Calculated properties

Cd8GaSi (space group P1, #1); WC (remark: doubtful: it includes the strain energy of another functional's geometry); enthalpy of formation 0.1 eV atom⁻¹
MgInF5 (space group C2/c, #15); PBEsol; enthalpy of formation -2.9 eV atom⁻¹
Cd3Al2S5Se (space group R3, #146); SCAN (remark: doubtful: it includes the strain energy of another functional's geometry); enthalpy of formation -1.0 eV atom⁻¹
Nb3GeO6 (space group P6322, #182); PBEsol; enthalpy of formation -2.2 eV atom⁻¹
V6AgAu (space group Pm-3, #200); PBEsol; enthalpy of formation 0.1 eV atom⁻¹
Cd3S2Se (space group P63mc, #186); r2SCAN; enthalpy of formation -0.8 eV atom⁻¹
InAl4BN6 (space group Cm); PBEsol; enthalpy of formation -1.0 eV atom⁻¹
Rb2InH5 (space group P4/mmm, #123); r2SCAN; enthalpy of formation -0.1 eV atom⁻¹
C16H24F4CuN2 (space group C2, #5); r2SCAN+D3(BJ); enthalpy of formation -0.4 eV atom⁻¹
Ca2In (space group Cmcm, #63); PBEsol; enthalpy of formation -0.3 eV atom⁻¹
Co2B3 (space group P63/mmc, #194); r2SCAN; enthalpy of formation 0.0 eV atom⁻¹
ScInCr2O8 (space group P-3m1, #164); r2SCAN; enthalpy of formation -2.1 eV atom⁻¹
TiMo (space group C2/m, #12); HSE06; enthalpy of formation -0.1 eV atom⁻¹
ZnCu4In (space group F-43m, #216); r2SCAN; enthalpy of formation 0.0 eV atom⁻¹
Ga5AlP3As3 (space group P3m1, #156); r2SCAN-L (remark: doubtful: it includes the strain energy of another functional's geometry); enthalpy of formation -0.5 eV atom⁻¹
Cr4Mo (space group R-3m); HSE06 (remark: doubtful: the reference from which the result counts may be unsound); enthalpy of formation 0.9 eV atom⁻¹
Ta4Fe2NiPdSn4 (space group I-4, #82); HSE06; enthalpy of formation -0.1 eV atom⁻¹
ScAlO3 (space group R-3); SCAN (remark: doubtful: it includes the strain energy of another functional's geometry); enthalpy of formation -3.6 eV atom⁻¹
K2TaBr6 (space group Fm-3m, #225); LDA; enthalpy of formation -1.6 eV atom⁻¹
Ca2ScAgS4 (space group P2/m, #10); HSE06 (remark: doubtful: it includes the strain energy of another functional's geometry); enthalpy of formation -1.8 eV atom⁻¹
La3Pd4Cu4 (space group Immm, #71); HSE06; enthalpy of formation -0.6 eV atom⁻¹
KHCl2 (space group R-3m, #166); r2SCAN; enthalpy of formation -1.4 eV atom⁻¹
AuHO (space group P-1, #2); RPA@r2SCAN (remark: doubtful: it includes the strain energy of another functional's geometry); enthalpy of formation 0.4 eV atom⁻¹
Nb4Mn2Ir4NiPtAl4 (space group I-42m); MACE-MPA-0 (machine-learned potential); enthalpy of formation -0.6 eV atom⁻¹